PET-OMat-S (machine-learned potential) run on TaNb2CN2 in P3m1 finished: shear modulus (VRH average) = 189.8 GPa, isotropic Young's modulus in the Voigt–Reuss–Hill (VRH) scheme = 471.4 GPa, C11 = 540.4 GPa, C12 = 169.7 GPa, C13 = 154.5 GPa, C33 = 717.5 GPa
PBE run on CoAg (11-20) in P-6m2, 6.8 Å thick finished: N(E) within ~0.2 eV of EF = 1.135 states/eV per atom, spin polarization ratio near the Fermi energy = -66.23 %, largest on-site spin moment = 1.848 Bohr magnetons
PBE run on Hf2TaSe6 in P-3m1, Cl substitutional on Se (Cl(Se)) (site 2 of 3), 1 of 24 replaced finished: N(E) within ~0.4 eV of EF = 0.247 states/eV per atom
r²SCAN run on In3Ga2As5 (100) in Imm2, 4.2 Å thick finished: calculated direct band gap = 1.849 eV